sodium vanadium bismuth oxide (Na2VBiO6) (No. 146) | PET-MAD-S 1.6 (machine-learned potential) | bulk modulus 78 GPa
wurtzite GaAs (10-10) (No. 186), 3.4 Å thick | LDA | ionization energy 5.49 eV; vs experiment: GaAs (F-43m): ionisation energy 5.5 eV (sum of gap and electron affinity)
zirconium tin selenide (ZrSnSe4) (No. 10) | optB88-vdW (remark: without LO-TO splitting) | highest zone-center phonon frequency 232 cm-1
Al2NP (P3m1), (11-20) surface, 3.5 Å film | PBE (remark: doubtful: it includes the strain energy of another functional's geometry) | surface energy 0.37 J/m2